According to r2SCAN-D4//rev-vdW-DF2, solid Fe(C14H8F6) (C14H8F6 has SMILES FC1(F)C(F)(F)C(F)([c-]2cccc2)C1(F)[c-]1cccc1) (molecular crystal, space group P21/c, Z = 4 in the primitive cell) (remark: the same calculation in rev-vdW-DF2 missed its lab check on differences between like compounds) has a vibrationless sublimation energy Δ_subE at 0 K of 95.2 kJ mol⁻¹, a ΔH_sub(298 K) of 90.2 kJ mol⁻¹ and a D4 vdW part of the vibrationless sublimation energy of 57.8 kJ mol⁻¹.